| compound | symmetry | functional | result |
|---|---|---|---|
| Y₂Zn₃Ge | Pmm2 | DFT-r2SCAN | Fermi-level density of states 0.51 per eV per atom |
| Nb₂IrZn | Pmmm | DFT-r2SCAN | interband ε2 at 0.5 eV 64; interband ε2 at 0.75 eV 54; interband ε2 at 1 eV 36; interband ε2 at 1.25 eV 25; interband ε2 at 1.5 eV 23; interband ε2 at 2 eV 22 |